half-monolayer (2×1) phase of O in triply coordinated sites on W(110), S atom (in SH; bonded to H, and to 3 W of the surface) of the adsorbed product of the step H2S → SH* + H* (H2S dissociates at a bond to H), surface concentration Γ = 0.88 nm⁻²
functional: RPBE ΔSCF on r2SCAN+rVV10 geometries
remark: not checked against measurements; the product may have lower forms
XPS chemical shift of S 2p3/2 vs. S bonded to 2 H in H2S(g) (adsorbate-free surface work function added): -2.92 eV